r2SCAN+rVV10 with HSE06 band edges gives the interface between Pb(001) and Ta₂O₅(100) an electron injection barrier of 0.41 eV.
r2SCAN with HSE06 band edges gives Ca5Au3 on Ge(111) (remark: this method failed its lab check) an electron injection barrier of 0.48 eV and a hole injection barrier of 0.17 eV.
r2SCAN+rVV10 with HSE06 band edges gives the interface between Mo(110) and Sc₂O₃(110) an electron injection barrier of 1.45 eV.
r2SCAN+rVV10 with HSE06 band edges predicts that rhombohedral KPrS₂(101̄4) with a β′-TaRu(101) overlayer (remark: this method failed a lab check: a barrier's change between two metals on one substrate; 4f levels left out) has an electron injection barrier of 0.19 eV and a hole injection barrier of 2.88 eV.
r2SCAN with HSE06 band edges gives the AlN(101̄0)/PtZn interface (remark: this method failed its lab check) an electron injection barrier of 3.20 eV and a hole injection barrier of 2.41 eV.
r2SCAN+rVV10 with HSE06 band edges predicts that hexagonal MoSe₂(0001) with a hexagonal Ni₃N(101̄1) overlayer (remark: this method failed a lab check: a barrier's change between two metals on one substrate) has an electron injection barrier of 0.53 eV and a hole injection barrier of 0.88 eV.
r2SCAN+rVV10 with HSE06 band edges gives P6422 TaSi2(10-10) on P-4m2 InGaP2(100) [zincblende (110)] (remark: this method failed a lab check: a barrier's change between two metals on one substrate) an electron injection barrier of 0.98 eV and a hole injection barrier of 0.80 eV.
r2SCAN with HSE06 band edges predicts that CuGa2 on SiGe(001) (remark: this method failed its lab check) has an electron injection barrier of 0.89 eV and a hole injection barrier of 0.14 eV.
r2SCAN+rVV10 with HSE06 band edges gives cubic CaTe(100) with a MAX-phase Ti₂GaN(101̄1) overlayer (remark: this method failed a lab check: a barrier's change between two metals on one substrate) an electron injection barrier of 0.44 eV and a hole injection barrier of 1.58 eV.
r2SCAN predicts that Se substituting for Si at the type-B NiSi₂(111)/Si(111) interface (1.95×10¹⁴ per cm²) (remark: an idealized interface; this method failed its lab check) has an electron barrier height of 0.27 eV and a Φ_Bp of 0.51 eV.
r2SCAN with hybrid band edges predicts that the interface between a-Hf₀.₇Al₀.₃O₁.₃₅N₀.₃₄ and GaN (remark: a learned potential made the glass; this method failed a lab check: barrier for electrons) has a CBO (Hf₀.₇Al₀.₃O₁.₃₅N₀.₃₄ relative to GaN) of 1.656 eV.
r2SCAN+rVV10 with HSE06 band edges predicts that trigonal BaMg₂As₂(0001) with a B2 TiTc(111) overlayer (remark: this method failed a lab check: a barrier's change between two metals on one substrate) has an electron injection barrier of 0.27 eV and a hole injection barrier of 1.31 eV.
r2SCAN with HSE06 band edges predicts that VP on GaN(0001) (remark: this method failed its lab check) has an electron injection barrier of 1.24 eV and a hole injection barrier of 1.91 eV.
r2SCAN with HSE06 band edges gives the Si(111)/IrSi interface (remark: this method failed its lab check) an electron injection barrier of 0.76 eV and a hole injection barrier of 0.36 eV. Experiment gives IrSi on Si a Schottky barrier for electrons of 0.93 eV and a Schottky barrier for holes of 0.152 eV (p-type Si, infrared detector diode).
r2SCAN with HSE06 band edges predicts that VIr3 on InAlAs2(001) (remark: this method failed its lab check) has an electron injection barrier of 0.55 eV and a hole injection barrier of 0.81 eV.
r2SCAN+rVV10 with HSE06 band edges gives the MoSSe monolayer (Se side down)/VSe₂ interface (remark: this method failed a lab check: a barrier's change between two contacts, against spectra) an electron injection barrier of 1.427 eV and a hole injection barrier of 0.52 eV.
r2SCAN+rVV10 with HSE06 band edges predicts that Im-3m Cr(100) on R3m InSe(0001) (remark: this method failed a lab check: a barrier's change between two metals on one substrate) has an electron injection barrier of 0.77 eV and a hole injection barrier of 0.35 eV.
r2SCAN with HSE06 band edges predicts that the diamond(110)/Ni₂In₃ interface (remark: this method failed its lab check) has an electron injection barrier of 4.04 eV and a hole injection barrier of 1.26 eV.
r2SCAN with HSE06 band edges predicts that Ni2In on Ge(001) (remark: this method failed its lab check) has an electron injection barrier of 0.61 eV and a hole injection barrier of 0.04 eV.
r2SCAN with HSE06 band edges gives the AlGaN₂(0001̄)/Ti interface (remark: this method failed its lab check) an electron injection barrier of 0.52 eV and a hole injection barrier of 3.67 eV.
r2SCAN with HSE06 band edges predicts that IrSn2 on CdSe(000-1) (remark: this method failed its lab check) has an electron injection barrier of 0.15 eV and a hole injection barrier of 1.27 eV.
r2SCAN with HSE06 band edges predicts that the ZnO(101̄0)/MoSi₂ interface (remark: this method failed its lab check) has an electron injection barrier of -0.11 eV and a hole injection barrier of 2.61 eV.
r2SCAN+rVV10 with HSE06 band edges predicts that tetragonal AgAuF₄(101) with an orthorhombic Ti₃B₄(001) overlayer (remark: this method failed a lab check: a barrier's change between two metals on one substrate) has an electron injection barrier of 0.62 eV and a hole injection barrier of 1.68 eV.
r2SCAN with HSE06 band edges predicts that the GaSb(110)/Hf interface (remark: this method failed a lab check: a barrier's change between two contacts on one III–V crystal; this method failed a lab check: a barrier's change between two nitrides or other such compounds on Si or Ge) has an electron injection barrier of 0.27 eV and a hole injection barrier of 0.27 eV.